bare W(110) slab, reaction [C4H9S]* + HfI4 → I* + [C4H9S]HfI3 at a full inhibitor layer of butanethiol (bound by BuSH → C4H9S* + ½ H2; 6.1 per nm²), 1.48 nm² slab cell, gas phase at 10 Pa by transition-state theory on optB88-vdW//r²SCAN+rVV10 (remark: not checked against measurements; an inhibitor lifts off the surface, over an unknown barrier; from a constrained structure, not a true saddle; with estimated vibrations) → activation energy of the reaction from the adsorbed state, from the local Arrhenius slope at 250 °C 3.98 eV, log10 of the rate constant from the adsorbed state in s⁻¹ at 250 °C -26.3, decadic logarithm of the reaction probability per incident molecule at 250 °C -39.5
TiN (100), bare, reaction Ru(cymene)(chd) → Ru(cymene)* + chd* (Ru(cymene)(chd) = (1,3-cyclohexadiene)(p-cymene)ruthenium) at a full inhibitor layer of bis(dimethylamino)dimethylsilane (bound by SiMe2(NMe2)2 → SiC4H12N* + C2H6N*; 1.1 per nm²), less one molecule per cell,, 1.78 nm² slab cell, gas phase at 10 Pa by transition-state theory on optB88-vdW//r²SCAN+rVV10 (remark: not checked against measurements; with estimated vibrations) → activation energy of the reaction from the adsorbed state, from the local Arrhenius slope at 250 °C 1.00 eV, log10 of the rate constant from the adsorbed state in s⁻¹ at 250 °C 3.0, log10 of the back-reaction rate constant in s⁻¹ at 250 °C -4.9, decadic logarithm of the reaction probability per incident molecule at 250 °C -2.7
non-crystalline HfO2 with 6.7 surface OH groups per square nanometer, reaction SiH3Cl → SiH3* + Cl*, 1.19 nm² slab cell, gas phase at 10 Pa by transition-state theory on ωB97M-V//r²SCAN+rVV10 (remark: r2SCAN+rVV10 missed its lab check on sticking probabilities; a lower path may exist; an adduct forms first, over the path's highest saddle; one patch of a glass that a learned potential made) → activation energy of the reaction from the adsorbed state, from the local Arrhenius slope at 250 °C 0.05 eV, log10 of the rate constant from the adsorbed state in s⁻¹ at 250 °C 12.0, log10 of the forward rate per site in s⁻¹ at 250 °C, ignoring the reverse reaction 3.7
non-crystalline SiO2 with 4.1 surface OH groups per square nanometer, reaction O-H* + Mn(iPr-amd)2 → O-Mn(iPr-amd)* + HiPr-amd (Mn(iPr-amd)2 = bis(N,N'-diisopropylacetamidinato)manganese) at a full inhibitor layer of (dimethylamino)trimethylsilane (bound by SiMe3(NMe2) + H* → SiC3H9* + C2H7N; 2.8 per nm²), less one molecule per cell,, 1.45 nm² slab cell, gas phase at 10 Pa by transition-state theory on ωB97M-V//r²SCAN+rVV10 (remark: not checked against measurements; crowded by its periodic images; one patch of a glass that a learned potential made; the slab has a lower form; with estimated vibrations) → activation energy of the reaction from the adsorbed state, from the local Arrhenius slope at 250 °C 0.43 eV, log10 of the rate constant from the adsorbed state in s⁻¹ at 250 °C 6.1